Simulation summary

Crystal, Symmetry, System, Functional, Remark, Surface energy per unit area [J/m2], expt.
Zr3IrRh2Zn3, P-62m, "(10-10) surface, 18.8 Å film", PET-OMAD-S (machine-learned potential), -, 1.9, -
AcOH, "R-3m, rhombohedral", "(10-10) facet, 4.8 Å thick layer", BEEF-vdW, doubtful: it includes the strain energy of another functional's geometry, 1.1, -
La4InGa2, R-3m, "(10-11) surface, 13.4 Å film", LDA (VWN), doubtful: it includes the strain energy of another functional's geometry, 1.0, -
Ni3Sc2Y, "P4/mmm, tetragonal", "(110) facet, 6.8 Å thick layer", HSE, doubtful: it includes the strain energy of another functional's geometry, 1.3, -
wurtzite-derived Mg2SbN3, -, "(110) facet, 15.4 Å thick layer", r²SCAN, -, 1.8, -
Ni3Pt3Ir, "R-3, rhombohedral", "(10-11) facet, 11.0 Å thick layer", DFT-LDA, doubtful: it includes the strain energy of another functional's geometry, 3.1, -
NbRuGe, P-6m2, "(11-20) surface, 4.2 Å film", r²SCAN, -, 2.1, -
SnPd2Ca, "Pmmn, orthorhombic", "(100) facet, 11.4 Å thick layer", r2SCAN+D3(BJ), -, 1.2, -
Sn6Fe4Mg, "I-42m, tetragonal", "(100) facet, 9.8 Å thick layer", BEEF-vdW, doubtful: it includes the strain energy of another functional's geometry, 0.8, -
NiMnCaP2, "I-4m2, tetragonal", "(100) facet, 5.7 Å thick layer", r²SCAN, doubtful, 1.3, -
InCuAu, "I4/mmm, tetragonal", "(001) facet, 6.8 Å thick layer", GGA-PBEsol, -, 0.8, -
CdO, Pm-3n, "(111) surface, 5.4 Å film", r2SCAN+rVV10, doubtful: it includes the strain energy of another functional's geometry, 0.8, "CdO (Fm-3m): mean surface energy = 0.5 J/m² (rough surface enthalpy from heat of dissolution of powder, heat of solution calorimetry)"
Pd2V, "Immm, orthorhombic", "(100) facet, 4.0 Å thick layer", GGA-PBEsol, -, 2.3, -
RuBe2, "P6_3/mmc, hexagonal", "(10-10) facet, 11.2 Å thick layer", r²SCAN, -, 3.1, -
Y3ScC2Se2, P3m1, "(11-20) surface, 7.3 Å film", r2SCAN+D3(BJ)-ATM, doubtful: it includes the strain energy of another functional's geometry, 1.5, -
SnPb3Se2Te2, "Cm, monoclinic", "(010) facet, 6.6 Å thick layer", r2SCAN+rVV10+SOC, doubtful: it includes the strain energy of another functional's geometry, 0.5, -
LaAlSi2, P-3m1, "(11-20) surface, 6.2 Å film", HSE, doubtful: it includes the strain energy of another functional's geometry, 1.0, -
Ni13V2, "P-1, triclinic", "(010) facet, 11.4 Å thick layer", GGA-PBEsol, -, 3.1, -
Ga3PdSc2, "P6_3/mmc, hexagonal", "(10-10) facet, 9.1 Å thick layer", HSE, doubtful: it includes the strain energy of another functional's geometry, 1.2, -
Cd2Zn3Se5, R3m, "(11-20) surface, 4.1 Å film", SOGGA, doubtful: it includes the strain energy of another functional's geometry, 0.3, -
Mg2Cd3S3Te2, R3m, "(11-20) surface, 6.4 Å film", r2SCAN+D3(BJ), -, 0.5, -
CuSnSbSe3, P21/m, "(010) surface, 4.0 Å film", HSE, doubtful: it includes the strain energy of another functional's geometry, 0.1, -
PtCu4, I4/mmm, "(101) surface, 10.8 Å film", GGA-PBEsol, "doubtful: the cells may differ in a second way, such as a distortion that only some of them made, so their differences needn't come from the stated change", 2.0, -
Li3SbNi2O6, "C2/m, monoclinic", "(010) facet, 13.4 Å thick layer", SevenNet-0 (machine-learned potential), -, 1.0, -
Hf2CBi, "P6_3/mmc, hexagonal", "(11-20) facet, 8.5 Å thick layer", HSE12s, doubtful: it includes the strain energy of another functional's geometry, 1.7, -
ScPd2Ga, Fm-3m, "(110) surface, 6.7 Å film", r²SCAN, -, 1.3, -
CuZr6As2, "P-62m, hexagonal", "(10-10) facet, 19.2 Å thick layer", HSE, doubtful: it includes the strain energy of another functional's geometry, 1.7, -
Zn2MgO3, "C222_1, orthorhombic", "(110) facet, 12.9 Å thick layer", r²SCAN, -, 1.9, -
CoCaLiH6, "F-43m, cubic", "(110) facet, 7.1 Å thick layer", HSE, -, 0.6, -
ZrHg3Se2Br6, "P2_1/c, monoclinic", "(001) facet, 13.5 Å thick layer", HSE, -, 0.2, -
VHf2CN2, "P3m1, trigonal", "(11-20) facet, 7.9 Å thick layer", HSE, doubtful: it includes the strain energy of another functional's geometry, 2.8, -
AuNi2Hf2, "P4/mbm, tetragonal", "(100) facet, 6.9 Å thick layer", DFT-LDA, doubtful: it includes the strain energy of another functional's geometry, 2.4, -